- BO adspecies on the Al termination of Al₃Ta(110): r2SCAN+rVV10//rev-vdW-DF2 (remark: the same calculation in rev-vdW-DF2 missed its lab check) formation energy (against BH3(g), H2O(g) and H2(g)) -1.74 eV
- CH₂C(CH₂)NC/δ-Ni₂Si(100) (Ni-terminated, axes b < a < c): r2SCAN+rVV10//rev-vdW-DF2 (remark: the same calculation in rev-vdW-DF2 missed its lab check) formation energy (against CH4(g), NH3(g) and H2(g)) 5.37 eV
- interstitial F in amorphous In-Ga-Zn oxide (In:Ga:Zn = 3:1:2), at a site where it rests at charge -1 as a fluoride ion, with F bonded to Zn at 2.06 Å, In at 2.11 Å, Fermi level at the conduction band minimum, against ½F2: HISS (remark: a learned potential made the glass; not checked against measurements; one site in one model; includes a lasting rearrangement of the glass) formation energy (charge -1) -3.45 eV
- adsorbed CC(O)O on Rh(211): RPBE//rev-vdW-DF2 (remark: the same calculation in rev-vdW-DF2 missed its lab check) formation energy (against CH4(g), H2O(g) and H2(g)) 3.76 eV
- Hf(MeCp)(NH) adsorbed on Hf/N-terminated HfN(100): optB88-vdW//rev-vdW-DF2 (remark: the same calculation in rev-vdW-DF2 missed its lab check) formation energy (against Hf(s), CH4(g), NH3(g) and H2(g)) 3.15 eV
- vacant Si site near the SiO₂/Si(001) interface (structural model 3), Si side of interface 2, depth 4.8 Å, site with 4 Si neighbors, E_F = E_VBM of Si, Si reference: HISS (remark: one site in one model; a nearby site is lower; a lower state of another sort isn't counted; the defect moves or rebonds away from this site; the carrier is trapped on other atoms nearby; not converged with the cell's size; not checked against measurements) formation energy (charge -2) 6.18 eV
- O-vacancy center near the interface of a nitrided SiO₂ gate dielectric on polar-oriented 4H-SiC, 4.6 Å into the amorphous SiO2 from interface 1, the Si face, (0001), of 4H-SiC against nitrided SiO2, at a site bonded to 2 Si, Fermi level at the VBM of 4H-SiC, against O2 molecules: HSE06 (remark: one site in one model; not checked against measurements) formation energy (charge +2) 6.11 eV, formation energy (charge +1) 6.61 eV, formation energy (charge 0) 6.11 eV, formation energy (charge -1) 10.22 eV
- iPr-amd adsorbed on Co/Si-terminated CoSi(100), iPr-amd: N,N'-diisopropylacetamidinate: RPBE//rev-vdW-DF2 (remark: the same calculation in rev-vdW-DF2 missed its lab check) formation energy (against CH4(g), NH3(g) and H2(g)) 7.95 eV
- PO on Al/Ni-terminated NiAl(110): optB88-vdW//rev-vdW-DF2 (remark: the same calculation in rev-vdW-DF2 missed its lab check) formation energy (against H2O(g), PH3(g) and H2(g)) -1.07 eV
- interstitially incorporated O₂ molecule in amorphous indium-zinc oxide (In:Zn molar ratio of 1:3), site adjoining a void, optimized at q = 0 to O₂ of spin multiplicity 3, one O with no M–O bond, the other with a 2.47 Å bond to Zn, ε_F at the CBM, chemical potential set by O₂ gas: DD-PBE0 (remark: a learned potential made the glass; not checked against measurements, and a related check on crystals missed; without dispersion; one site in one model) formation energy (charge 0) 1.24 eV, formation energy (charge -1) 0.43 eV
- adsorbed CH₂C(O)CHCO on Cu(111): optB88-vdW//rev-vdW-DF2 (remark: the same calculation in rev-vdW-DF2 missed its lab check) formation energy (against CH4(g), H2O(g) and H2(g)) 6.16 eV
- cyclo[CCHCHCHCH] adsorbed on Al/Sc-terminated Al3Sc(111) precovered with 13.8 Al per nm², A = 1.16 nm²: optB88-vdW//rev-vdW-DF2 (remark: the same calculation in rev-vdW-DF2 missed its lab check on clean surfaces) formation energy (against CH4(g) and H2(g)) 5.42 eV, change in adsorption energy from the clean surface (positive if weaker) 0.56 eV
- adsorbed CHCC on Ru(0001): rev-vdW-DF2 (remark: this method missed its lab check) formation energy (against CH4(g) and H2(g)) 3.60 eV
- Ti(CH₂) adspecies on the Si termination of C54 TiSi₂(111): rev-vdW-DF2 (remark: this method missed its lab check) formation energy (against Ti(s), CH4(g) and H2(g)) 0.40 eV
- AlBrI adspecies on the Al termination of Al₃Ti(110): r2SCAN+rVV10//rev-vdW-DF2 (remark: the same calculation in rev-vdW-DF2 missed its lab check) formation energy (against Al(s), HBr(g), HI(g) and H2(g)) -3.73 eV
- Mo(HF)NF3 adsorbed on Mo/N-terminated β-Mo2N(001): optB88-vdW//rev-vdW-DF2 (remark: the same calculation in rev-vdW-DF2 missed its lab check; some starts fell apart, so it may be short-lived) formation energy (against Mo(s), HF(g), NH3(g) and H2(g)) -5.05 eV